Simulation summary

compound, symmetry, theory, remark, energy of mixing from Ba3Ta2CrO9 and Ba3Nb2CrO9 in the P-3m1 structure [meV/atom]
Ba3TaNbCrO9, P3m1, DFT-r2SCAN, doubtful: the cell and its end members may not have kept one structure, -4.279